[ωB97M-V//r2SCAN+rVV10] alpha-AlF₃ (011̄2), 5-fold coordinated site, reaction Al* + 3 F* + 3 SiCl4(g) → Al vacancy + AlCl3(g) + 3 SiFCl3(g) at a top Al atom (originally bonded to 5 F), cell area 1.92 nm² (remark: r2SCAN+rVV10 missed its lab check on which materials etch): overall reaction energy per removed atom = 4.55 eV
[RPBE//r2SCAN+rVV10] bulk CuCl2 in C2/m, etch reaction CuCl2(s) + HCOOH(g) → CuCl(HCOO)(g) + HCl(g) (remark: only r2SCAN+rVV10 has a lab check's verdict): overall reaction energy per removed atom = 0.81 eV